With HSE06-D3(BJ)//r²SCAN+rVV10 with a ωB97M-V cluster correction, we obtain for the reaction H2O(g) → OH* + H* (dissociative adsorption) at the two atoms of one dimer (bare Ge and bare Ge) on Ge(001)-(2×1):Cl surface, apart from the reacting sites (lateral cell area of 2.56 nm²) (remark: not checked against measurements) an adsorption energy before reaction (negative if bound) of -1.19 eV and an overall reaction energy, from the separated reactants to the product of -1.40 eV.

With r²SCAN ΔSCF on r²SCAN+rVV10 geometries, we obtain for a C atom (in C13H17HfO; bonded to 3 H and C; C-C 1.50 Å) of the adsorbed product of the step O-H* + Hf(MeCp)2Me(OMe) → O-Hf(MeCp)2(OMe)* + CH4 on hydroxylated α-Al2O3(0001), with 15.3 bridging OH per nm² (coverage 0.73 per nm²) (remark: not checked against measurements; the product may have lower forms) an initial-state part of the C 1s shift (relative to C bonded to 3 H and C in gaseous Hf(MeCp)2Me(OMe)) of -0.45 eV.

Calculations on SiH2CH3 on Si-terminated TaSi2(10-12) with 15.7 F atoms per nm² preadsorbed (lateral cell area: 1.53 nm²) with rev-vdW-DF2 (remark: the surface itself rearranges; the layer rearranges into a lower form than its reference; the layer has a lower arrangement that the search missed; the search may have missed a lower arrangement of the layer; may include a further rebuilding of the surface) yield a shortest bond from adsorbate Si to surface Si of 2.40 Å, a carbon–hydrogen bond length in the adsorbate of 1.10 Å, a carbon–silicon bond length in the adsorbate of 1.87 Å and a silicon–hydrogen bond length in the adsorbate of 1.50 Å.

With r2SCAN, we obtain for a Ga atom (bonded to 5 O at 1.85 to 2.12 Å) in a-In-Ga-O (cation ratio In:Ga = 2:1) (non-defective cell, melt-quench realization 8) (remark: such values missed their lab check; a learned potential made the glass) a ⁷¹Ga quadrupole coupling constant (C_Q) of -6.7 MHz and an EFG asymmetry parameter η of 0.54.

Calculations on AlCl3 adsorbed on the CH2CHCH2-precovered (3.3 nm⁻²), Al/Co-terminated CoAl(110) surface (lateral cell area: 0.91 nm²) with optB88-vdW//rev-vdW-DF2 (remark: the same calculation in rev-vdW-DF2 missed its lab check on clean surfaces) yield a ΔE_ads (negative for stable adsorption) of -2.30 eV.

With LAK ΔSCF on r²SCAN geometries, we obtain for an In atom (neighbours O at 2.12, 2.17, 2.18, 2.26 and 2.31 Å; H at 1.94 Å; nearest metal Zn at 3.22 Å; 1.94 Å from the defect) at interstitial H (charge -1; as H on metal; nearest metals In at 1.9 Å, In at 2.0 Å, In at 2.9 Å, In at 3.1 Å and In at 3.3 Å) in a-In-Zn-O (cation ratio In:Zn = 5:1) (remark: not checked against measurements; a learned potential made the glass; usually not the lowest form at this charge; includes a lasting rearrangement of the glass; without the cell's charged background, about 0.2 eV higher per unit of positive charge) an In 3d binding energy relative to the average for indium in the defect-free film of 0.10 eV.

With PBEsol, we obtain for 1/2⟨110⟩ edge dislocation with an O interstitial in metallic silver (Ag) [No. 225] (1/2⟨110⟩(111) slip system, dislocation line along ⟨112⟩, one defect every 9.9 Å along the dislocation) (remark: the same calculation in r2SCAN missed its lab check) an E_b to the dislocation, positive if attractive of 0.46 eV.

Calculations on SiH2CH3 adsorbed on the F-precovered (16.9 nm⁻²), Si-terminated (112) surface of tetragonal WSi2 (lateral cell area: 1.24 nm²) with RPBE//rev-vdW-DF2 (remark: the same calculation in rev-vdW-DF2 missed its lab check on clean surfaces; the surface itself rearranges; the layer rearranges into a lower form than its reference; an adsorbed state may be short-lived; the layer has a lower arrangement that the search missed; may include a further rebuilding of the surface) yield a ΔE_ads relative to the clean surface (positive = weaker adsorption) of 1.74 eV.

With PBEsol, we obtain for rutile TiO2 with 1 Ti replaced by Y and 1 by Sb in a supercell of 16 formula units (most stable of the configurations tested, unstressed, monoclinic Cm, axes as in ideal rutile with a ≤ b) (remark: not checked against measurements; the rutile cell can't hold a distortion that may lower it; functionals disagree on how polar it is; the cell is polar, so this may be a frozen ferroelectric's response; undoped rutile TiO2 comes out much too soft; includes local shifts around the defects) an ionic contribution to the polarization based on formal charges of 11.8 μC/cm2.

With HSE06, we obtain for substitutional As neighboring substitutional Mg in diamond (carbon) (charge 0, spin 1/2, about C3v symmetry, nucleus: As with 3 C at 1.83 to 1.84 Å and 1 Mg at 2.19 Å, part of the defect and with the most spin) (remark: the isotropic part lacks core polarization; in a test radical the isotropic part was over 25% off the all-electron value) a smallest-magnitude principal value of the ⁷⁵As hyperfine tensor of 2399 MHz, an intermediate-magnitude principal value of the ⁷⁵As hyperfine tensor of 2399 MHz and a ⁷⁵As hyperfine principal component A_zz (largest in magnitude) of 2720 MHz.

Calculations on the Ga primary knock-on atom (PKA) in InGaAs2 (CuAu-type ordered zincblende, As_4 first-neighbour shell, 144 atoms, T = 0 K, direction about 3° from [-1-1-1] and 68° to the closest bond, passing 2.2 Å from the In atom 3.5 Å ahead) with r²SCAN molecular dynamics (remark: not checked against measurements; from the kinematics of one head-on collision with a free atom) yield a kinematic threshold energy E_th of incident H ions for any lasting lattice damage of 129 eV, a kinematic threshold energy E_th of incident He ions for any lasting lattice damage of 35.3 eV, a kinematic threshold energy E_th of incident B ions for any lasting lattice damage of 15.6 eV, a kinematic threshold energy E_th of incident F ions for any lasting lattice damage of 10.8 eV, a kinematic threshold energy E_th of incident Ar ions for any lasting lattice damage of 7.82 eV and a kinematic threshold energy E_th of incident As ions for any lasting lattice damage of 7.25 eV.

Calculations on the decomposition of adsorbed Nb(CH3)3Cl2 to adsorbed Nb(CH2)(CH3)2Cl2 and adsorbed H on silicon-terminated NbSi2(10-12) with 13.7 preadsorbed silicon atoms per square nanometer (lateral cell area: 1.53 nm²) with RPBE//rev-vdW-DF2 (remark: the layer has a lower arrangement that the search missed) yield a transition-state energy referenced to the vapour-phase reactant of 1.38 eV.

With PBEsol on HSE06 geometries, we obtain for Sn-site Ta neighboring Sn-site Zn in rutile tin(IV) oxide (charge +1, spin 1, about C1 symmetry, nucleus: Ta with 6 O at 1.86 to 2.09 Å, part of the defect, 4.9 Å from the atom with the most spin) (remark: not a gapped ground state in this method) a Voronoi atomic spin population ρ of -0.003 electrons.

Calculations on an O-site vacancy near the SiO2 (nitrided)/SiC (4H, polar faces) interface (0.6 Å into the amorphous SiO2 from interface 2, the C face, (000-1), of 4H-SiC against nitrided SiO2, total charge +1, reaction: among the atoms of Si-H-C, a step that breaks C-H and forms C-Si and O-H) with HSE06 (remark: one path at one site in one model; a more direct path may be much lower; the products have a lower arrangement; not checked against measurements) yield an E_a,rev of 1.92 eV.

Calculations on the aqueous conversion of [Ce(C2F3O2)(H2O)8]²⁺ (tricapped trigonal prismatic, doublet, ligand bound by 1 carboxyl O) to [Ce(C2F3O2)(H2O)7]²⁺ (dodecahedral, doublet, ligand bound by 1 carboxyl O) (balanced by liquid water; ligand, in any protonation state: trifluoroacetate) with PBE0-D3(BJ)/SMD//B3LYP-D4 with no outer waters (remark: not checked against measurements) yield a standard ΔG at 25 °C of -9.9 kJ mol⁻¹.

Calculations on Ga-site Be neighboring Ga-site Zn in wurtzite gallium mononitride [No. 186] (total spin moment of 0 μB in the 0 charge state and 1 μB in the -1 charge state) with HISS (remark: one charge is never the lowest (negative U); a lower electronic state was found; the carrier changes its orbital on the way; one vibration describes it poorly; such barriers missed their lab check, and real ones can be far lower) yield a classical hole-capture energy barrier from the crossing of the configuration-coordinate curves, initial charge -1 of 0.48 eV.

Calculations on In-site P in IGZO (ZnInGaO4) [No. 160] (orientationally averaged, ordered configuration, 1×10²⁰ cm⁻³ defects in the +2 charge state, without scattering by free carriers) with r²SCAN + T-matrix and Boltzmann transport (remark: this method missed its lab check on dopants that give free carriers; the defect's scattering is probably a little low; the real, disordered material conducts heat much less well; probably a little high, from the phonon mesh) yield an excess thermal resistivity at 300 K of 11 m K/kW.

Calculations on Ru(Me-amd)2(CO)2 adsorbed on Ru(10-15) precovered with 10.6 B per nm² (1.69 nm² cell, Me-amd: N,N'-dimethylacetamidinate) with rev-vdW-DF2 (remark: this method missed its lab check on clean surfaces; the surface itself rearranges; a bond is so stretched that an adsorbate may be little more than its pieces; the search may have missed a lower arrangement of the layer) yield a ΔE_ads (negative for stable adsorption) of -3.37 eV.

With PBE0-D3(BJ), we obtain for the gas-phase reaction As(iPr)3 → AsH(iPr)2 + propene an absolute value of the TS imaginary frequency of 826 cm^-1, a R_TS(C-H) for bond breaking of 1.314 Å, a R_TS(As-C) for bond breaking of 2.756 Å and a r‡(As···H), forming of 1.842 Å.

With r2SCAN, we obtain for Hf-site Mg neighboring Hf-site Ta in hafnium zirconate (HfZrO4) [No. 7] (atomically ordered alloy, global-minimum geometry for each charge state q) (remark: not checked against measurements) a relaxation volume in charge state -2 with the Fermi level at the valence band maximum of 0.9 Å^3 and a relaxation volume of the defect with charge -2, electron chemical potential at the CBM of -3.2 Å^3.

With r²SCAN+rVV10 on r²SCAN geometries, we obtain for (111) cleavage with H occupying interstitial sites on the fracture plane in iridium (Ir) [No. 225] (H areal density 15.63 nm⁻², i.e. 1 per 2D primitive cell, uncharged cell, interlayer spacing 2.22 Å at the cut) (remark: not checked against measurements) a relaxed W_sep (total for the two surfaces) of 2.08 J/m².

Calculations on a hydroxyl's H at interstitial H (charge -1; with two electrons trapped on metals) in a-Ga-Zn-O (cation ratio Ga:Zn = 1:1) with LAK on r²SCAN geometries (remark: such values missed their lab check, which had only other elements; a learned potential made the glass; some sites may ionize in a larger cell; most sites include a lasting rearrangement of the glass) yield an average absolute value of C_Q(²H) across 33 sites of 0.232 MHz, a minimum magnitude of the ²H quadrupolar coupling constant C_Q over 33 sites of 0.103 MHz, a max. absolute ²H QCC (C_Q, 33 sites) of 0.315 MHz, a 1σ spread in the magnitude of C_Q(²H) across 33 sites of 0.052 MHz, an absolute ²H quadrupole coupling constant C_Q, averaged over the 12 sites where the attached O is coordinated by 1 Ga and 1 Zn of 0.239 MHz and an absolute ²H quadrupole coupling constant C_Q, averaged over the 8 sites where the attached O is coordinated by 1 Ga and 2 Zn of 0.211 MHz.

With rev-vdW-DF2, we obtain for cyclo[CH(SiH2)CHCHCHCH](ads) → Cp(ads) + SiH2(ads) on tetragonal MoSi2(110) with Mo/Si termination (remark: this method missed its lab check) a forward barrier E_a,fwd, referenced to the adsorbed reactant of 0.73 eV.

Calculations on polar o-HfO2 with 6.25% of the cations replaced by Sr and 3.12% of the O sites left vacant as compensation (0% biaxial strain relative to the polar phase's (001) plane, lowest-energy orientation for this phase, one Hf30Sr2O62 SQS cell) with PBEsol (remark: not checked against measurements) yield an energy difference from the polar Pca2_1 film, E − E_film(Pca2_1) of 0.0 meV per formula unit.